DFT results

Q: What does DFT-PBEsol give for AuSn₈Sb in C222, orthorhombic (+0.75% biaxial strain in the (010) plane) (remark: doubtful: the k-mesh, or the interpolation on it, may be too coarse)?
A: The d_min(Sb–first shell) is 3.086 Å and the longest Sb bond length in the first coordination shell is 3.187 Å.

Task: estimate the DFT-r2SCAN result for Ga2AlSb3 in C2/m.
Answer: d_min(Sb–first shell) 2.850 Å and longest Sb bond length in the first coordination shell 3.225 Å